compound, functional, remark, result
K0.5Ag0.5Nb0.5Sb0.5O3/PbZrO3 heterostructure on NdScO3(001), a dielectric-dependent hybrid with spin–orbit coupling, -, valence-band edge of K0.5Ag0.5Nb0.5Sb0.5O3 above that of PbZrO3 -0.871 eV; calculated band gap Eg of K0.5Ag0.5Nb0.5Sb0.5O3 4.033 eV; calculated band gap Eg of PbZrO3 3.316 eV
β-In0.25Ga1.75O3/β-In0.5Ga1.5O3 heterostructure on β-In0.5Ga1.5O3(−201), a dielectric-dependent hybrid with spin–orbit coupling, this method failed a lab check: barrier for holes, valence-band edge of β-In0.25Ga1.75O3 above that of β-In0.5Ga1.5O3 -0.119 eV
SrZr0.5Hf0.5O3/BaSnO3 on BaSnO3(001), a dielectric-dependent hybrid with spin–orbit coupling, -, valence-band edge of SrZr0.5Hf0.5O3 above that of BaSnO3 -0.008 eV; calculated band gap Eg of SrZr0.5Hf0.5O3 6.157 eV; calculated band gap Eg of BaSnO3 3.031 eV
β-Al0.25Ga1.75O3/β-Al1.25Ga0.75O3 heterostructure on β-Ga2O3(010), a dielectric-dependent hybrid with spin–orbit coupling, this method failed a lab check: barrier for holes, valence-band edge of β-Al0.25Ga1.75O3 above that of β-Al1.25Ga0.75O3 0.111 eV
Al0.625Ga0.375N/Al0.0625Ga0.9375N on GaN(0001), HSE06 with spin–orbit coupling, this method failed a lab check: barrier for holes, valence-band edge of Al0.625Ga0.375N above that of Al0.0625Ga0.9375N -0.304 eV
KNbO3/K0.5Ag0.5Nb0.25Sb0.75O3 heterostructure on K0.5Ag0.5Nb0.25Sb0.75O3(001), a dielectric-dependent hybrid with spin–orbit coupling, -, valence-band edge of KNbO3 above that of K0.5Ag0.5Nb0.25Sb0.75O3 -0.119 eV; calculated band gap Eg of KNbO3 2.945 eV; calculated band gap Eg of K0.5Ag0.5Nb0.25Sb0.75O3 2.837 eV
β-Ga2O3/β-Al0.5In0.25Ga1.25O3 heterostructure on β-Ga2O3(−201), a dielectric-dependent hybrid with spin–orbit coupling, this method failed a lab check: barrier for holes, valence-band edge of β-Ga2O3 above that of β-Al0.5In0.25Ga1.25O3 -0.148 eV
PbTiO3/KTa0.75Nb0.25O3 on SrTiO3(001), a dielectric-dependent hybrid with spin–orbit coupling, -, valence-band edge of PbTiO3 above that of KTa0.75Nb0.25O3 1.257 eV; calculated band gap Eg of PbTiO3 2.410 eV; calculated band gap Eg of KTa0.75Nb0.25O3 3.551 eV